Computed values

When the recoil ejection of Ge from the surface of Si0.5Ge0.5(100)-(2×1), with one H on each dimer atom, then modified (H replaced by F: 4.9 per nm²) (kick along the outward normal to the Ge atom, which has 2 Ge-Si and 1 Ge-Ge bonds to the surface and lies 2.62 Å below the highest atom, 1.22 nm² cell at 0 K, one trajectory after a recoil of 7.486 eV) is calculated with r2SCAN molecular dynamics, the normal component of the Ge kinetic energy after 11.8 fs is 6.81 eV, the normal component of the Ge kinetic energy after 23.8 fs is 5.38 eV, the normal component of the Ge kinetic energy after 38.8 fs is 3.65 eV, the normal component of the Ge kinetic energy after 56.8 fs is 2.34 eV, the normal component of the Ge kinetic energy after 79.3 fs is 1.56 eV and the normal component of the Ge kinetic energy after 104.8 fs is 1.15 eV.